Simulation summary

A (001)-oriented surface of MgCaF4 (C2/c, No. 15) (7.8 Å thick film) was studied in GAM, where its ionization energy equals 7.5 eV.